Calculated properties

crystal & case & method & average distance between the defect F atom and 2 neighboring In atoms [angstrom] \\
\hline
bixbyite In$_{2}$O$_{3}$ & oxygen-site fluorine (FO), defect charge +1, C1 point symmetry & RPBE at r2SCAN's lattice & 2.263 \\